Simulation summary

[optB86b-vdW on r2SCAN geometries] cubic trinickel silicide in Pm-3m, #221, osmium impurity atoms dissolved, element-rich limits at μi = μi(pure element) or where a vacancy formation energy reaches zero, other compounds neglected (remark: the same calculation in r2SCAN missed its lab check): equilibrium Ea for Ni-vacancy-assisted diffusion from the ground-state site, Ni-rich = 2.69 eV, activation energy for Ni-vacancy-mediated diffusion at equilibrium under Si-rich conditions, referenced to the most stable site = 2.02 eV
[RPBE on r2SCAN geometries] orthorhombic dinickel silicide in Pnma, #62, scandium impurity atoms dissolved, element-rich limits at μi = μi(pure element) or where a vacancy formation energy reaches zero, other compounds neglected (remark: the same calculation in r2SCAN missed its lab check): equilibrium Ea for Ni-vacancy-assisted diffusion from the ground-state site, Ni-rich = 3.87 eV, activation energy for Ni-vacancy-mediated diffusion at equilibrium under Si-rich conditions, referenced to the most stable site = 1.77 eV